Computed values

Q: What does PET-OMat-S (machine-learned potential) give for MnFeCo in I4mm?
A: The bulk modulus is 114 GPa.

Task: estimate the PBEsol result for TaMoN2 in P-3m1.
Answer: bulk modulus 364 GPa

Q: What does PBEsol give for InAlO3 in R3c?
A: The bulk modulus is 184 GPa.

Task: estimate the PET-OMat-S (machine-learned potential) result for PbSnSSe in R3m.
Answer: bulk modulus 38 GPa

Q: What does MACE-MPA-0 (machine-learned potential) give for Li₄Mg₄AsP₃ in P4̄3m?
A: The bulk modulus is 59 GPa.

Task: estimate the PBE result for PtPdSi in F4̄3m.
Answer: bulk modulus 185 GPa

Task: estimate the EAM (force field) result for Fe2CoNi in P4/mmm.
Answer: bulk modulus 141 GPa

Task: estimate the SevenNet-l3i5+D3(BJ) (machine-learned potential) result for In₆Se₅S in Cm.
Answer: bulk modulus 29 GPa